First-principles data

| Formula | Symmetry | System | Method | Remark | Result |
|---|---|---|---|---|---|
| orthorhombic HfSnGe2O8 | Pmmm, #47 | - | DFT (r2SCAN) | - | mean electron effective mass 0.29 electron masses |
| orthorhombic Ga3PAsSb | C2221, #20 | - | DFT (r2SCAN) | - | density 5.105 g/cm³; mean distance to the nearest neighbour 2.435 Å; lattice constant a 5.760 Å; lattice constant b 17.16 Å; lattice constant c 5.748 Å; mean distance from the Ga site to its 4 nearest neighbours 2.491 Å |
| cubic BaSrSi | F-43m, #216 | - | hybrid DFT (HSE06) | - | theoretical band gap 0.60 eV |
| monoclinic Rb2AgInBr4 | P2/m, #10 | - | DFT (r2SCAN) | - | mean electronic relative permittivity 3.446; long-wavelength refractive index (mean over directions) 1.857 |
| cubic Ba2FeTaO6 | Fm-3m, #225 | - | optB88-vdW | not the ground state | largest spin moment on one atom 3.971 μB |
| hexagonal NaBC | P-6m2, #187 | - | DFT (PBEsol) | - | bulk modulus 140 GPa |
| trigonal CsYSe2 | P-3m1, #164 | - | PET-OMAD-S+D3(BJ) (machine-learned potential) | - | lowest optical phonon at the zone centre (negative if imaginary) 53.33 cm⁻¹ |
| Pb2AlTaO6 | Fm-3m | -2% biaxial strain in the (001) plane | DFT (PBEsol) | without LO-TO splitting | highest zone-center phonon frequency 864 cm⁻¹ |